Calculated properties

formula & symmetry & system & theory & result \\
\hline
Zr$_{7}$S$_{12}$ & P$\bar{1}$ & S 2p XPS peak, reference: 2H-TaS2, in space group 194 & r2SCAN & binding energy from the Fermi level 161.66 eV; binding energy shift 0.85 eV; initial state part of the shift 0.71 eV; screening part of the shift 0.13 eV \\
ScHf$_{3}$N & Pmn2$_{1}$ & Sc 2p XPS peak, reference: scandium, in space group 194 & r2SCAN & binding energy from the Fermi level 398.09 eV; binding energy shift -0.21 eV; initial state part of the shift -0.54 eV; screening part of the shift 0.33 eV \\
orthorhombic Pt$_{3}$Si & - & Pt 4f XPS peak, reference: platinum, in space group 225 & r2SCAN & binding energy from the Fermi level 71.77 eV; binding energy shift 0.70 eV; initial state part of the shift 0.10 eV; screening part of the shift 0.60 eV \\
Ta6S & C2/c & Ta 4f core level, reference: tantalum, in space group 229 & r2SCAN & binding energy from the Fermi level 22.31 eV; binding energy shift 0.71 eV; initial state part of the shift 0.64 eV; screening part of the shift 0.07 eV \\
Hf$_{3}$Zn$_{3}$N & Fd$\bar{3}$m & Hf 4f XPS peak, reference: hafnium, in space group 194 & r2SCAN & binding energy from the Fermi level 14.17 eV; binding energy shift -0.03 eV; initial state part of the shift -0.03 eV; screening part of the shift 0.00 eV \\
Ce$_{3}$Tl & Pm$\bar{3}$m & Tl 4f7/2 XPS peak & HSE06 & binding energy from the Fermi level 115.81 eV \\
Bi$_{8}$Te$_{9}$ & R$\bar{3}$m & Bi 4f XPS peak, reference: bismuth, in space group 166 & r2SCAN & binding energy from the Fermi level 157.81 eV; binding energy shift 0.81 eV; initial state part of the shift 0.76 eV; screening part of the shift 0.05 eV \\
Ti3AlC2 & P63/mmc & Al 2p core level, reference: aluminium, in space group 225 & r2SCAN & binding energy from the Fermi level 71.81 eV; binding energy shift -0.89 eV; initial state part of the shift -1.00 eV; screening part of the shift 0.11 eV \\
Nb$_{2}$GaC MAX phase & - & Ga 2p XPS peak, reference: gallium, in space group 64 & r2SCAN & binding energy from the Fermi level 1116.14 eV; binding energy shift -0.26 eV; initial state part of the shift -0.36 eV; screening part of the shift 0.10 eV \\
Ca2Ir2O7 & Fd-3m & Ca 2p core level, reference: calcium, in space group 225 & r2SCAN & binding energy from the Fermi level 343.47 eV; binding energy shift -2.73 eV; initial state part of the shift -4.62 eV; screening part of the shift 1.89 eV \\
Au4Al & P213 & Au 4f core level, reference: gold, in space group 225 & r2SCAN & binding energy from the Fermi level 84.32 eV; binding energy shift 0.32 eV; initial state part of the shift 0.27 eV; screening part of the shift 0.05 eV \\
Ag$_{3}$SbSe$_{4}$ & I$\bar{4}$2m & Se 3d XPS peak, reference: 2H-NbSe2, in space group 194 & r2SCAN & binding energy from the Fermi level 53.95 eV; binding energy shift 0.85 eV; initial state part of the shift 0.52 eV; screening part of the shift 0.33 eV \\
CaMgRhIn$_{3}$ & Pmma & Ca 2p3/2 XPS peak & HSE06 & binding energy from the Fermi level 345.14 eV \\
Y$_{3}$Rh$_{4}$Ge$_{13}$ & Pm$\bar{3}$n & Rh 3d XPS peak, reference: rhodium, in space group 225 & r2SCAN & binding energy from the Fermi level 307.81 eV; binding energy shift 0.61 eV; initial state part of the shift 0.10 eV; screening part of the shift 0.51 eV \\
Ni4GeSi3 & P21/m & Si 2p core level, reference: silicon, in space group 227 & r2SCAN & binding energy from the Fermi level 99.31 eV; binding energy shift 0.52 eV; initial state part of the shift 0.89 eV; screening part of the shift -0.37 eV \\
Ti$_{6}$Ir$_{7}$Ga$_{16}$ & Fm$\bar{3}$m & Ga 2p XPS peak, reference: gallium, in space group 64 & r2SCAN & binding energy from the Fermi level 1116.19 eV; binding energy shift -0.21 eV; initial state part of the shift -0.38 eV; screening part of the shift 0.17 eV \\
AlB2 & P6/mmm & B 1s core level & HSE06 & binding energy from the Fermi level 188.05 eV \\
Sr$_{2}$Pd$_{12}$P$_{7}$ & P$\bar{3}$ & P 2p XPS peak, reference: CoP, in space group 62 & r2SCAN & binding energy from the Fermi level 129.02 eV; binding energy shift -0.48 eV; initial state part of the shift -0.22 eV; screening part of the shift -0.27 eV \\
VMnAs & P4/nmm & Mn 2p XPS peak, reference: ferromagnetic MnP, in space group 62 & r2SCAN & binding energy from the Fermi level 638.89 eV; binding energy shift 0.19 eV; initial state part of the shift -0.09 eV; screening part of the shift 0.28 eV \\
CuRh$_{2}$Se$_{4}$ & Fd$\bar{3}$m & Se 3d XPS peak, reference: 2H-NbSe2, in space group 194 & r2SCAN & binding energy from the Fermi level 53.70 eV; binding energy shift 0.60 eV; initial state part of the shift 0.84 eV; screening part of the shift -0.24 eV \\
1T-VSe2 & P-3m1 & Se 3d core level, reference: 2H-NbSe2, in space group 194 & r2SCAN & binding energy from the Fermi level 53.27 eV; binding energy shift 0.17 eV; initial state part of the shift 0.36 eV; screening part of the shift -0.19 eV \\
fluorite-type CoSi$_{2}$ & - & Co 2p XPS peak, reference: CoTe2, in space group 164 & r2SCAN & binding energy from the Fermi level 778.50 eV; binding energy shift 0.44 eV; initial state part of the shift 0.29 eV; screening part of the shift 0.15 eV \\
antiperovskite Sc$_{3}$SnC & - & C 1s XPS peak, reference: graphite, in space group 194 & r2SCAN & binding energy from the Fermi level 281.71 eV; binding energy shift -2.69 eV; initial state part of the shift -1.32 eV; screening part of the shift -1.37 eV \\
1T-TiTe$_{2}$ & - & Ti 2p XPS peak, reference: titanium, in space group 194 & r2SCAN & binding energy from the Fermi level 454.64 eV; binding energy shift 0.84 eV; initial state part of the shift 1.03 eV; screening part of the shift -0.19 eV \\